Calculations on ScGaAl6N8 (P1) with PET-OMAD-S (machine-learned potential) yield a formation energy of -1.4 eV/atom.

With DFT-LDA, we obtain for an atomically thin sheet of PdTa2N3Br3 (Cm) (thickness 1 layer) a formation energy of -0.9 eV/atom.

Calculations on ordered GaS0.25Se0.75 (Cm) with PET-OMat-S+D3(BJ) (machine-learned potential) yield a formation energy of -0.6 eV/atom.

With DFT (PBE), we obtain for L12 TaCo3 (Pm-3m) (remark: doubtful: it includes the strain energy of another functional's geometry) a formation energy of -0.2 eV/atom.

With DFT (PBE), we obtain for In2NSb (R3m) (remark: doubtful: it includes the strain energy of another functional's geometry) a formation energy of 0.3 eV/atom.

Calculations on TaNBr (P3m1) with DFT-LDA yield a formation energy of -0.9 eV/atom.

Calculations on InI (indium(I) iodide) (Cmcm) with SCAN (remark: doubtful: it includes the strain energy of another functional's geometry) yield a formation energy of -0.6 eV/atom. When it is measured, the formation enthalpy is -116 kJ/mol, or -0.601 eV/atom (orthorhombic).

With DFT (PBE), we obtain for Na2PdH4 (I4/mmm) a formation energy of -0.3 eV/atom.

With MACE-MPA-0 (machine-learned potential), we obtain for ordered HgS0.5Te0.5 (Pmn21) a formation energy of -0.1 eV/atom.

Calculations on Y6ScGaN8 (C2/m) with r2SCAN meta-GGA yield a formation energy of -1.7 eV/atom.

With DFT (PBEsol), we obtain for Y3InP4 (Pm-3m) a formation energy of -1.2 eV/atom.

Calculations on GeSi5 (Pm) with RPBE (remark: doubtful: it includes the strain energy of another functional's geometry) yield a formation energy of 0.0 eV/atom.

Calculations on InAlO3 (Cm) with SevenNet-l3i5 (machine-learned potential) yield a formation energy of -2.1 eV/atom.

Calculations on ordered W0.5Mo1.5N (Imm2) with DFT (PBEsol) yield a formation energy of -0.4 eV/atom.

Calculations on InGa3Se4 (Cm) with optB88-vdW (remark: doubtful: it includes the strain energy of another functional's geometry) yield a formation energy of -0.5 eV/atom.

With SevenNet-0 (machine-learned potential), we obtain for HfSnSi2O8 (I-4m2) a formation energy of -2.7 eV/atom.

With DFT (PBE), we obtain for ZnHgSeTe (R3m) a formation energy of -0.3 eV/atom.

Calculations on Hf2TiN3 (Immm) with PET-MAD-S 1.6 (machine-learned potential) yield a formation energy of -1.9 eV/atom.

With DFT (PBEsol), we obtain for AlGaO3 (R-3) a formation energy of -2.5 eV/atom.

Calculations on AlB2N3 (Cmc21) with DFT (PBEsol) yield a formation energy of -1.3 eV/atom.

Calculations on Mn2FeCoNi12 (I4/mmm) with DFT (PBEsol) yield a formation energy of -0.1 eV/atom.

Calculations on K3AuSi4 (Pmmn) with DFT (PBEsol) yield a formation energy of -0.2 eV/atom.

Calculations on NaO3Cl (P21/m) with DFT (PBEsol) yield a formation energy of -0.8 eV/atom. As measured, NaO3Cl (P213) has a formation enthalpy of -365.8 kJ/mol (298 K).

With r²SCAN+D3(BJ), we obtain for Hf4S4Te3Se (P1) a formation energy of -1.5 eV/atom.